DFT results

Task: estimate the DFT (LDA) result for GaAl4PAs4 [R3m] (on the lattice of InAl4PAs4).
Answer: hole eff. mass (directional harmonic avg.) 0.195 m0

Q: What does r²SCAN+SOC give for HfAc2N2S2 [I4/mmm]?
A: The hole eff. mass (directional harmonic avg.) is 0.353 m0.

Q: What does MS1 give for PdRuHf2P2 [P-4m2]?
A: The hole eff. mass (directional harmonic avg.) is 0.601 m0.

Task: estimate the PBEsol+D3 result for CdGeO3 [R-3c].
Answer: hole eff. mass (directional harmonic avg.) 1.909 m0